Within vdW-DF2, MeNH2 adsorbed on bare Co(0001) (1.19 intact molecules per nm²) is found to have a shortest bond from adsorbate N to surface Co of 2.19 Å.